scalar-relativistic r2SCAN gives the K–Ba pair (neutral atoms, isolated) (lowest electronic state found, unrestricted calculation) a net unpaired electron count at an internuclear distance of 1.4 Å of 3, a net unpaired electron count at an internuclear distance of 1.5 Å of 1, a net unpaired electron count at an internuclear distance of 1.6 Å of 1, a net unpaired electron count at an internuclear distance of 1.8 Å of 1, a net unpaired electron count at an internuclear distance of 2 Å of 1 and a net unpaired electron count at an internuclear distance of 3.75 Å of 1.
scalar-relativistic r2SCAN predicts that the Sn–Tl pair (neutral atoms, isolated) (lowest electronic state found, unrestricted calculation) (remark: spin-contaminated, so the true ground state's may differ) has a net unpaired electron count at an internuclear distance of 0.6 Å of 1.